Calculated properties

The band of the antisymmetric C-H stretch of CH3 bonded to N (the lower in wavenumber of 2 such; 2 modes per cell) at the reacting site after the step O-H* + SiMe2(NMe2)2 → O-SiMe2(NMe2)* + HNMe2 on hydroxylated α-Al₂O₃(0001) surface with 15.3 bridging OH groups per nm² (simulation cell of 1.4 nm²) was studied in rev-vdW-DF2 (remark: the product may have lower forms), where its d_avg of the bonds involved in the stretching mode equals 1.109 Å.
the aqueous cleavage of the Si-H bond of Si(NH2)3-H (a cluster model of hydrogen-rich nitride or polysilazane) by water (associative pathway in pure water, 3 extra explicit H2O) was studied in ωB97M-V/SMD//B3LYP-D4 (remark: this method missed its lab check; the change with temperature is unreliable; probably overstates the barrier, as another protonated group would leave first), where its Gibbs free energy of activation ΔG‡ at 80 °C for the greatest climb from the reactants or any previously reached minimum (whether or not on the path) equals 91.7 kJ mol⁻¹, its log₁₀(k_TST/s⁻¹) per bond (pure H₂O, 80 °C) equals -0.7, its Gibbs free energy of activation ΔG‡ at 160 °C for the greatest climb from the reactants or any previously reached minimum (whether or not on the path) equals 95.5 kJ mol⁻¹ and its log₁₀(k_TST/s⁻¹) per bond (pure H₂O, 160 °C) equals 1.4.